DFT results

amorphous InGaZnO4 of low density (5.53 g/cm³), In atom (bonded to 5 O; 2.52 Å from the defect) at interstitial H (charge -1; as a hydroxyl; nearest metals In at 2.5 Å, In at 2.7 Å, Ga at 2.9 Å, In at 3.0 Å and Ga at 3.0 Å) by r2SCAN (remark: such values missed their lab check, which had only other elements; a learned potential made the glass; it may ionize in a larger cell; metals trap two of the electrons, and in HSE06 such forms are almost never as stable as charge +1; the sign means little, as η is near 1) -> C_Q(¹¹⁵In) -216 MHz, asymmetry parameter of the nuclear quadrupole interaction 0.91
H-terminated Si(001)-(2×1) under +1.5% in-plane strain, neutral Ge atom on Si's site, 2.44 nm² surface cell by ωB97M-V//r2SCAN+rVV10 (remark: r2SCAN+rVV10 missed its lab check) -> segregation energy to the first (top) atomic layer from the 9th (negative = energetically favored) 0.12 eV, layer-9-to-layer-2 segregation energy, negative values favour segregation -0.02 eV, ΔE<sub>seg</sub> (L9 → L3, trough site between dimer rows), <0 favourable -0.04 eV, layer-9-to-layer-3 segregation energy, beneath-dimer-row position, negative values favour segregation 0.04 eV, fourth-layer segregation energy between the dimer rows, referenced to the ninth layer, negative if favourable -0.04 eV, segregation energy from layer 9 to layer 4 (beneath a dimer row), negative if favorable 0.03 eV
β-Si<sub>3</sub>N<sub>4</sub>(0001) surface with OH and NH densities of 6.0 and 6.0 nm⁻², respectively, (dimethylamino)trimethylsilane adsorbed, 1.50 nm² supercell by transition-state theory on rev-vdW-DF2//r2SCAN+rVV10 (remark: not checked against measurements; the slab has a lower form) -> Arrhenius activation energy of molecular desorption at 250 °C 0.84 eV, log10 of the molecular desorption rate constant in s⁻¹ at 150 °C 7.6, log10 of the molecular desorption rate constant in s⁻¹ at 250 °C 9.6, log10 of the molecular desorption rate constant in s⁻¹ at 350 °C 10.9, log10 of the molecular desorption rate constant in s⁻¹ at 450 °C 11.8
B-substituted Ga<sub>0.75</sub>Sc<sub>0.25</sub>N in the layered hexagonal phase, kept flat, with B at 2.08% cation-site occupancy, fully relaxed Ga<sub>35</sub>Sc<sub>12</sub>BN<sub>48</sub> supercell, one special quasi-random structure by HSE06 on r2SCAN+rVV10 geometries (remark: not checked against measurements) -> ΔE<sub>v</sub> relative to wurtzite (anion alignment) 0.76 eV, CBM offset from the wurtzite phase with alignment at the anions -0.07 eV
CF2 adsorbed on Si(100)-(2×1), with one NH2 and one H on each dimer, and every NH2 on the same side of the row, coverage 0.85 per nm², reacted: CHF2 (with H from the surface, on N) by RPBE-D3//r2SCAN+rVV10 (remark: not checked against measurements; other products may be lower) -> adsorption energy of the reacted state relative to the gas-phase molecule (negative if exothermic) -2.64 eV
non-crystalline Ga<sub>2</sub>O<sub>3</sub>, Ga atom (neighbours O at 1.89, 1.91, 1.92, 1.97 and 2.07 Å; nearest metal Ga at 2.86 Å; 4.48 Å from the defect) at an O vacancy (charge +1; the missing O was bonded to 3 Ga; nearest metals Ga at 1.8 Å, Ga at 2.1 Å, Ga at 3.0 Å, Ga at 3.2 Å and Ga at 3.3 Å) by HSE06 on r2SCAN geometries (remark: not checked against measurements; a learned potential made the glass; this method's Ga and In couplings were 30 to 70% too small in two measured radicals; the isotropic part lacks core polarization; this form is never the stable one in HSE06) -> Fermi contact term of the ⁶⁹Ga nucleus 20.8 MHz, principal ⁶⁹Ga hyperfine coupling constant of smallest magnitude 19.9 MHz, intermediate-magnitude ⁶⁹Ga A-tensor principal component 20.0 MHz, largest-magnitude principal value of the ⁶⁹Ga hyperfine tensor 22.4 MHz
single oxygen vacancy flanked by 2 N that substitute for 2 O, near the interface of amorphous HfO<sub>2</sub> on amorphous In<sub>2</sub>O<sub>3</sub>, a-In<sub>2</sub>O<sub>3</sub> side of interface 1, d = 2.4 Å by r2SCAN (remark: one site in one model; the glass itself may hold the carrier; a nearby site is lower; a lower state of another sort isn't counted; the same calculation in HSE06 missed its lab check) -> thermodynamic transition level ε(+4/+3) relative to the valence band maximum of amorphous In<sub>2</sub>O<sub>3</sub> 0.03 eV, thermodynamic transition level ε(+3/+2) relative to the valence band maximum of amorphous In<sub>2</sub>O<sub>3</sub> 0.63 eV
reaction Ru(C2H5)Cp(CO)2* → Ru(C2H5)Cp(CO)* + CO* on Ru(0001) by rev-vdW-DF2 -> breaking Ru-C bond distance at the TS 2.33 Å, absolute value of the transition-state imaginary frequency, frozen slab 65 cm⁻¹, net atomic Bader charges summed over the adsorbate in the transition state -0.64 e, ZPE correction to E<sub>a</sub>,fwd -0.04 eV
Si–N bond cleavage in Si(NHSiH<sub>3</sub>)<sub>2</sub>(OH)-NHSiH<sub>3</sub> (a silicon nitride cluster model) by HF<sub>2</sub>⁻ with NH<sub>4</sub>⁺ in aqueous solution, associative reaction path, 1 M etchant as a preformed complex, 3 added explicit waters by ωB97M-V/SMD//B3LYP-D4 (remark: this method missed its lab check; ωB97M-V's Si-N barriers are far below those from measured etch rates) -> Gibbs energy of activation at 25 °C taken as the largest increase from the reactants or any preceding minimum 57.2 kJ/mol, common logarithm of the transition-state theory (TST) rate per bond per second with 1 molar pre-associated etchant at 25 °C 2.8
CuCl<sub>2</sub> (001), reaction Cu(NH3)* + 2 Cl* → Cu vacancy + CuCl2(NH3)(g) at a top Cu atom (originally bonded to 4 Cl), 1.67 nm² surface cell by RPBE//r2SCAN+rVV10 (remark: not checked against measurements; a lower magnetic state may exist; its electronic state is in doubt) -> E<sub>des</sub> of the etch product 0.28 eV
an isolated pair of neutral Fe and Pt atoms, lowest electronic state found, positive if the Pt end is positive by scalar-relativistic r2SCAN -> net electric dipole at a pair distance of 0.3 Å -0.76 D, net electric dipole at a pair distance of 0.35 Å -1.95 D, net electric dipole at a pair distance of 0.4 Å -0.12 D, net electric dipole at a pair distance of 0.45 Å 1.00 D, net electric dipole at a pair distance of 0.5 Å 3.22 D, net electric dipole at a pair distance of 0.6 Å 0.06 D
gaseous IrH(acac)(cod)(OH), acac: acetylacetonate, cod: 1,5-cyclooctadiene by ωB97X-D3(BJ) -> total dipole moment 3.20 D
dual cation-doped m-Hf<sub>0.5</sub>Zr<sub>0.5</sub>O<sub>2</sub> (P21/c) with La on 12.5% and Ge on 6.25% of cation sites and charge-compensating vacancies on 3.12% of O sites, fully relaxed Hf<sub>13</sub>Zr<sub>13</sub>La<sub>4</sub>Ge<sub>2</sub>O<sub>62</sub> supercell, one special quasi-random structure by LDA -> tr(ε^S)/3 (static, relative) 20.0, smallest principal component of the clamped static dielectric tensor 16.8, second-largest principal static permittivity at constant strain 21.2, ε<sub>max</sub>^S (static, largest principal value) 21.8
HCHO adsorbed on Si-terminated Mo5Si3(110) by rev-vdW-DF2 (remark: this method missed its lab check on binding energies) -> Gibbs free energy change on adsorption (harmonic) at 200 °C and 10 Pa -0.54 eV, Gibbs free energy change on adsorption (harmonic) at 300 °C and 10 Pa -0.27 eV, Gibbs free energy change on adsorption (harmonic) at 400 °C and 10 Pa 0.01 eV
4H-SiC, pair made of a C self-interstitial and interstitial N (C<sub>i</sub>–N<sub>i</sub>), 4H polytype, charge +1, on the Si site with 4 C at 1.89 to 1.90 Å and the C site with 4 Si at 1.88 to 1.90 Å, atom: N with 1 C at 1.43 Å and 3 Si at 1.82 to 1.89 Å, part of the defect by PBEsol ΔSCF on r2SCAN geometries (remark: such values missed their lab check) -> N 1s XPS chemical shift vs. N on the C site (q = +1) 0.12 eV
MoO<sub>2</sub>Cl<sub>2</sub>* + B* → MoO<sub>2</sub>Cl* + BCl* on Mo(321) by r2SCAN+rVV10//rev-vdW-DF2 (remark: this method puts whole depositions too far uphill) -> reaction energy with each species adsorbed separately 0.21 eV